Task: estimate the DFT (LDA) result for a 5-layer stack of WSe2 in AbA CaC AbA CaC AcA stacking (sites labeled bottom to top, uppercase for anions and lowercase for cations) (remark: not checked against measurements).
Answer: a (fixed at the monolayer value) 3.252 Å, change in electrostatic potential from the bottom vacuum to the top vacuum 66.4 mV and out-of-plane 2D polarization (positive upward) 0.588 pC/m

Task: estimate the DFT (LDA) result for a 5-layer stack of BN in Ab Ca Bc Ab Ba stacking (sites lettered from the bottom, anions in capitals) (remark: not checked against measurements).
Answer: a (fixed at the monolayer value) 2.489 Å, change in electrostatic potential from the bottom vacuum to the top vacuum -446.8 mV and out-of-plane 2D polarization (positive upward) -3.956 pC/m

Q: What does DFT (LDA) give for a 5-layer stack of MoS2 in AbA BcB CbC AcA CaC stacking (sites labeled bottom to top, uppercase for anions and lowercase for cations) (remark: not checked against measurements)?
A: The a (fixed at the monolayer value) is 3.120 Å, the change in electrostatic potential from the bottom vacuum to the top vacuum is -0.9 mV and the out-of-plane 2D polarization (positive upward) is -0.008 pC/m.

Task: estimate the rev-vdW-DF2 result for a 5-layer stack of WS2 in AbA BcB CbC BcB CbC stacking (sites labeled bottom to top, uppercase for anions and lowercase for cations) (remark: not checked against measurements).
Answer: a (fixed at the monolayer value) 3.170 Å, interlayer binding energy E_b per interface 22.79 meV/Å², change in electrostatic potential from the bottom vacuum to the top vacuum -61.1 mV and out-of-plane 2D polarization (positive upward) -0.541 pC/m